When Nb3N5 [Cmcm] (+1.2% uniaxial strain along [100]) is calculated with GGA-PBE, the reciprocal of the direction-averaged inverse hole effective mass is 0.587 m₀, the elastic strain energy is 1.203 meV per atom and the σ (uniaxial, tension positive) is 2.580 GPa.

We ran r2SCAN+D3(BJ) on HfSeS [P3m1] and found that its reciprocal of the direction-averaged inverse hole effective mass is 0.332 m₀.

We ran r2SCAN meta-GGA on GeSiO$_{4}$ [Cmmm, no. 65] (at 6 GPa) and found that its reciprocal of the direction-averaged inverse hole effective mass is 1.243 m₀.

When TlAg3Se2 [C2/m] (-1.6% biaxial strain in the (001) plane) is calculated with r2SCAN meta-GGA (remark: doubtful), the reciprocal of the direction-averaged inverse hole effective mass is 0.348 m₀.

We ran GGA-PBE on In$_{5}$GaP$_{6}$ [Cm, no. 8] and found that its reciprocal of the direction-averaged inverse hole effective mass is 0.115 m₀.

As measured, unstrained Se (trigonal, P3121) has a hole mass of 1.4 m_e (density-of-states). We ran rVV10 on trigonal Se (-2.25% uniaxial strain along [11-20]) and found that its reciprocal of the direction-averaged inverse hole effective mass is 0.300 m₀, its elastic strain energy is 0.992 meV per atom and its σ (uniaxial, tension positive) is -0.505 GPa.

We ran GGA-PBEsol on Ge$_{3}$Si$_{11}$ [Imm2, no. 44] and found that its reciprocal of the direction-averaged inverse hole effective mass is 0.195 m₀.

We ran r2SCAN meta-GGA on TiSiC$_{2}$ [Cm, no. 8] (+2.4% biaxial strain in the (001) plane, other dimensions held) and found that its reciprocal of the direction-averaged inverse hole effective mass is 1.008 m₀.

When GeSi$_{2}$N$_{4}$ [Cc, no. 9] (+2% biaxial strain in the (001) plane, other dimensions held) is calculated with PBEsol+D3(BJ) (remark: doubtful), the reciprocal of the direction-averaged inverse hole effective mass is 1.281 m₀.

When Zn$_{2}$GeSnO$_{6}$ [R3, no. 146] is calculated with GGA-PBEsol, the reciprocal of the direction-averaged inverse hole effective mass is 2.442 m₀.

We ran DFT-LDA on Cd$_{2}$Ti$_{2}$P$_{3}$Cl$_{3}$ [C2/m, no. 12] (remark: doubtful: the gap is so narrow that the bands may be inverted) and found that its reciprocal of the direction-averaged inverse hole effective mass is 0.723 m₀.

When Ge$_{3}$Sn$_{3}$N$_{8}$ [P$\bar{6}$, no. 174] is calculated with GGA-PBE (remark: doubtful), the reciprocal of the direction-averaged inverse hole effective mass is 2.321 m₀.